We ran PET-MAD-S 1.6 (machine-learned potential) on Cs2LiRhF6 [P-3m1, no. 164] (+1% [11-20] uniaxial strain) and found that its energy relative to the unstrained cell is 0.203 meV/atom and its uniaxial stress, positive in tension is 0.374 GPa.

We ran AM05 on Co3CuAl4 [P4/mmm, no. 123] (+2.4% [100] uniaxial strain, lateral dimensions fixed) and found that its density of states within about 0.2 eV of the Fermi level is 0.442 states/eV per atom.

We ran SevenNet-0 (machine-learned potential) on C20H10N4S2 [P-1] (remark: doubtful: it includes the strain energy of another functional's geometry) and found that its formation energy is 0.02 eV per atom.

We ran DFT-LDA on ordered Si1.5Ge0.5C [Cmc2_1, no. 36] (+1% [100] uniaxial strain) and found that its volume is 13.1 Å³ per atom.

When NaMnAsO4 [I-4, no. 82] (↑↑↓) is calculated with PBEsol+U, the theoretical band gap is 2.14 eV.

When Mn2FePdNi2 [P3m1, no. 156] is calculated with WC, the density of states within about 0.2 eV of the Fermi level is 0.958 states/eV per atom, the spin polarisation near the Fermi level is -45.36 % and the largest spin moment on one atom is 3.387 μB.

We ran PET-OMat-S (machine-learned potential) on TaRh [P2_1/m, no. 11] and found that its shear modulus (Hill average) is 69.72 GPa, its Young's modulus (Hill average) is 189.4 GPa, its Poisson's ratio (Hill average) is 0.359, its longitudinal speed of sound in a polycrystal is 4.646 km/s, its transverse speed of sound in a polycrystal is 2.181 km/s and its elastic Debye temperature is 289.6 K.

We ran PBEsol+DMFT on Co3Pt2PdNi2 [Pmmm, no. 47] (+2.4% [001] uniaxial strain) and found that its largest lasting moment of a d shell in the paramagnet is 1.571 μB, its largest instantaneous moment of a d shell is 1.890 μB and its mass enhancement of the quasiparticles is 3.860.

When Hf2Sn2S7Se [P3m1, no. 156] is calculated with evGW0@r2SCAN, the theoretical band gap is 1.69 eV.

When InAl4AsPSb3 [Cm, no. 8] is calculated with MS2 (remark: doubtful: it includes the strain energy of another functional's geometry), the formation energy is -0.32 eV per atom.

When Ru2CoNi2Al3 [R3m, no. 160] (+1% [1-100] uniaxial strain) is calculated with HSE, the theoretical band gap is 0.00 eV.

We ran PET-OMat-S (machine-learned potential) on Sc3CoAg2 [P4/mmm, no. 123] (remark: without LO-TO splitting) and found that its highest zone-center phonon is 255 cm⁻¹.

We ran PET-OMat-S (machine-learned potential) on Y3Fe2Au [P4/mmm] and found that its elastic constant C44 is 26.45 GPa, its Poisson's ratio (Hill average) is 0.320, its longitudinal speed of sound in a polycrystal is 3.862 km/s, its transverse speed of sound in a polycrystal is 1.989 km/s and its elastic Debye temperature is 239.2 K.

We ran B3LYP on KAu2P [I-42d] (+0.75% biaxial strain in the (001) plane) and found that its theoretical band gap is 1.98 eV.

We ran SevenNet-0 (machine-learned potential) on TbMn4Au [F-43m, no. 216] (remark: not the ground state) and found that its formation energy is 0.09 eV per atom.

When Cs4Ca2Cl4IBr3 [Amm2, no. 38] (+1% [010] uniaxial strain, lateral dimensions fixed) is calculated with GGA-PBEsol, the energy relative to the unstrained cell is 0.316 meV/atom and the uniaxial stress, positive in tension is 0.342 GPa.